Calculated properties

r²SCAN+SOC predicts that MgVO3 (space group Cmcm) (-2% uniaxial strain along [001]) has a maximum spin magnetic moment on a single atom of 1.016 Bohr magnetons and a largest absolute orbital contribution to an atom's magnetic moment of 0.010 Bohr magnetons. LC-ωPBE gives CuSiO3 (space group Pmma) (-1.5% uniaxial strain along [010]) (remark: not the ground state) a maximum spin magnetic moment on a single atom of 0.768 Bohr magnetons.